| compound | symmetry | system | functional | remark | top zone-centre optical mode [cm^-1] |
|---|---|---|---|---|---|
| SrAgBi | I41md | at 1 GPa | MACE-MPA-0 (machine-learned potential) | without LO-TO splitting | 142 |
| Sr2Se3 | I4_1md, #109 | at 4 GPa | PBEsol | without LO-TO splitting | 228 |
| Na2MgSnSe4 | I-4, #82 | at 2 GPa | PBEsol | without LO-TO splitting | 329 |
| GaTeCl | P2_1/m, #11 | - | HSE06+D3 | without LO-TO splitting | 402 |
| Ge2BiSbTe5 | Cm, #8 | - | r2SCAN | without LO-TO splitting | 177 |
| TiNiP | P63/mmc | - | PET-OMat-S (machine-learned potential) | without LO-TO splitting | 463 |
| MgMoF6 | R-3, #148 | - | r2SCAN | doubtful: it relaxed to a cell whose proportions differ from the given one's by over 8%; without LO-TO splitting | 651 |
| Ti2Ag | I4/mmm, #139 | +2% strain along [100], no Poisson relaxation | GAM | without LO-TO splitting | 300 |
| Pb4HgSTe4 | R-3m, #166 | - | PBEsol | without LO-TO splitting | 181 |
| In4NAs3 | P3m1, #156 | same cell size and shape as In4NP3 | r2SCAN | without LO-TO splitting | 537 |
| CsYSeTe | R3m, #160 | same cell size and shape as CsAcSeTe | PBEsol | without LO-TO splitting | 154 |
| MgCdZn2Se4 | P3m1 | - | PBEsol | without LO-TO splitting | 305 |
| Zn2HfO4 | Fd-3m, #227 | - | PBEsol | without LO-TO splitting | 760 |
| TiNbCu6 | P4/mmm, #123 | - | HSE06 | without LO-TO splitting | 257 |
| ordered Ga0.8Al0.2P0.6Sb0.4 | R3m, #160 | - | r2SCAN | without LO-TO splitting | 436 |
| Sr5OSe4 | I4/mmm | at 1 GPa | r2SCAN | without LO-TO splitting | 334 |